Calculated properties

amorphous In-Zn-O with In:Zn = 5:1, In atom (bonded to 5 O; 3.19 Å from the defect) (the higher in shift of 2 such) at interstitial H (charge +1; as a hydroxyl; nearest metals In at 2.5 Å, In at 2.6 Å, In at 2.7 Å, In at 2.8 Å and In at 3.2 Å) | r2SCAN (remark: not checked against measurements; a learned potential made the glass; without the cell's charged background, about 0.2 eV higher per unit of positive charge; with the core hole its sign may differ) | initial-state indium 1s core-electron binding energy minus its mean value in the film without defects: 0.10 eV | initial-state In 1s core-level binding energy shift relative to the same atom in the defect-free structure: 0.14 eV
amorphous InGaZnO_x (In/Ga/Zn molar ratio 3/2/1), In atom (bonded to 5 O; 3.41 Å from the defect) at interstitial H (charge -1; as a hydroxyl; nearest metals Ga at 2.3 Å, Ga at 2.6 Å, Zn at 2.6 Å, Ga at 2.7 Å and In at 2.9 Å) | r2SCAN (remark: not checked against measurements; a learned potential made the glass; it may ionize in a larger cell; metals trap two of the electrons, and in HSE06 such forms are almost never as stable as charge +1; without the cell's charged background, about 0.2 eV higher per unit of positive charge; with the core hole its sign may differ) | initial-state indium 1s core-electron binding energy minus its mean value in the film without defects: 0.33 eV | initial-state In 1s core-level binding energy shift relative to the same atom in the defect-free structure: 0.17 eV